Calculated properties

## two-step thermal ALD cycle Ni(dmap)2 → Si<sub>2</sub>H<sub>6</sub> depositing Ni on Ni(111), doses: 10 Pa for 2 s then 100 Pa for 10 s, with 5 s purges, dmap: 1-dimethylamino-2-propoxide
a mean-field microkinetic model on rev-vdW-DF2 (worse than guessing on published processes) results
remark: this model missed its lab check; may miss an oxide, with no Hubbard U; the model has no sink for the precursor's carbon, so any that stays limits growth; no growth of Ni, with solid SiC favoured; that may be false, as this functional puts deposition too far uphill; the precursor alone deposits more if its residues can form a compound
net growth per cycle (GPC) of Ni at 300 °C: 0.020 atoms/nm²
net growth per cycle (GPC) of Ni at 400 °C: 0.12 atoms/nm²